Task: estimate the DFT-HSE06 result for the (110) surface of FePt4Pd4 (space group I4/mmm) (11.6 Å film).
Answer: calculated band gap 0.00 eV

Q: What does HISS give for Sc2S2Te (space group Immm)?
A: The calculated band gap is 2.01 eV.

Q: What does DFT-HSE06 give for Cs<sub>2</sub>HgBr (space group Cmcm)?
A: The calculated band gap is 0.00 eV.

Task: estimate the DFT-HSE06 result for a (001)-oriented slab of ScTiIr (about 8 Å thick (on the ordered crystal's own axes), with Zr for the outermost Sc).
Answer: calculated band gap 0.00 eV